At the r²SCAN with HSE06 band edges level, a hydrogen interstitial (Hᵢ) in monoclinic Sb₂(SO₄)₃ (P2₁/c) (remark: further charges may be stable) shows a transition level above valence band (+1/-1) of 3.50 eV and a transition level below conduction band (+1/-1) of 2.08 eV.
According to HSE06, Zn migration by the vacancy mechanism in Y2O3 (bixbyite, on Y's site, paired with a vacancy of Y, charge -4) (remark: The guest and the vacancy have formal charges of one sign, so they may repel, and be kept together only by the definition; this method missed its lab check) has a migration barrier (in all three dimensions) of 2.51 eV.
According to r²SCAN with HSE06 band edges, an iron substitutional on calcium (Fe_Ca) in monoclinic SrCa₅O₆ (C2/m) (4h site at (0, 0.17, 0.5)) has a transition level above valence band (0/-1) of 4.38 eV and a transition level below conduction band (0/-1) of 0.82 eV.
According to r²SCAN+rVV10, the (100) surface plane of triclinic C₂₂H₃₄Co₂N₂O₂₀ (P1̄) (top layer O (out of CO), then half a plane of H, O, CO, half a plane of H, H, C (out of CO) and C) has a surface energy of 0.3 J/m2.